Computed values

fcc thallium, after r2SCAN structural relaxation by PBEsol + Boltzmann transport with a constant mean free path (remark: not checked against measurements; the lattice has imaginary phonons at 295 K in one or more functionals) -> three-axis average of the transverse orbital MR at a field-mean free path product of 100 T nm 0.61 %, three-axis average of the transverse orbital MR at a field-mean free path product of 1000 T nm 18 %, longitudinal orbital MR ratio [ρ(B) − ρ(0)]/ρ(0) at Bℓ = 100 T nm, three-axis mean 0.35 %, longitudinal orbital MR ratio [ρ(B) − ρ(0)]/ρ(0) at Bℓ = 1000 T nm, three-axis mean 8.2 %